Cu(OH)F (P21/c) was studied in PBEsol, where its energy width of the frontier d-orbital band equals 0.97 eV, its t_max (frontier d bands) equals 0.134 eV, its dimension of the network formed by the dominant hoppings tij equals 2 and its spread in frontier d-orbital energies εd equals 0.00 eV.